First-principles data

At the DFT (r2SCAN) level, Zr4CuGe [I422] shows an intraband plasma frequency of 3.02 eV, a r.m.s. Fermi speed of 2.34 ×10⁵ m/s, a ρ0λ product of 14.5 ×10⁻¹⁶ Ω m², a smallest principal plasma frequency of 2.64 eV, a ħω_p (max) of 3.68 eV and a ρλ along the most favorable axis of 10.9 ×10⁻¹⁶ Ω m².

At the DFT (r2SCAN) level, CeCo2Al8 [Pbam] shows an intraband plasma frequency of 1.51 eV, a r.m.s. Fermi speed of 1.86 ×10⁵ m/s, a ρ0λ product of 43.9 ×10⁻¹⁶ Ω m², a smallest principal plasma frequency of 1.19 eV, a ħω_p (max) of 1.86 eV and a ρλ along the most favorable axis of 31.9 ×10⁻¹⁶ Ω m².

At the DFT (r2SCAN) level, Au2BiAs [R-3m] shows an intraband plasma frequency of 7.30 eV, a r.m.s. Fermi speed of 10.5 ×10⁵ m/s, a ρ0λ product of 10.3 ×10⁻¹⁶ Ω m², a smallest principal plasma frequency of 6.26 eV, a ħω_p (max) of 7.76 eV and a ρλ along the most favorable axis of 9.17 ×10⁻¹⁶ Ω m².

At the DFT (r2SCAN) level, ScGa7 [Fm-3m] shows an intraband plasma frequency of 7.91 eV, a r.m.s. Fermi speed of 9.59 ×10⁵ m/s and a ρ0λ product of 8.25 ×10⁻¹⁶ Ω m².

According to DFT (r2SCAN), Ga6AlSn [P4/mmm] has an intraband plasma frequency of 10.15 eV, a r.m.s. Fermi speed of 14.6 ×10⁵ m/s, a ρ0λ product of 7.24 ×10⁻¹⁶ Ω m², a smallest principal plasma frequency of 8.92 eV, a ħω_p (max) of 10.71 eV and a ρλ along the most favorable axis of 6.56 ×10⁻¹⁶ Ω m².

At the DFT (r2SCAN) level, CoNi2CuN [P4/mmm] shows an intraband plasma frequency of 3.18 eV, a r.m.s. Fermi speed of 2.69 ×10⁵ m/s, a ρ0λ product of 14.9 ×10⁻¹⁶ Ω m², a smallest principal plasma frequency of 2.98 eV, a ħω_p (max) of 3.28 eV and a ρλ along the most favorable axis of 14.0 ×10⁻¹⁶ Ω m².

According to r²SCAN+rVV10, AgBiIn4Se8 [R3m] has an intraband plasma frequency of 0.28 eV, a r.m.s. Fermi speed of 2.04 ×10⁵ m/s, a smallest principal plasma frequency of 0.28 eV and a ħω_p (max) of 0.29 eV.

According to DFT (r2SCAN), Y4RuAl [C2/c] has an intraband plasma frequency of 2.13 eV, a r.m.s. Fermi speed of 2.30 ×10⁵ m/s, a ρ0λ product of 26.8 ×10⁻¹⁶ Ω m², a smallest principal plasma frequency of 1.66 eV, a ħω_p (max) of 2.35 eV and a ρλ along the most favorable axis of 21.8 ×10⁻¹⁶ Ω m².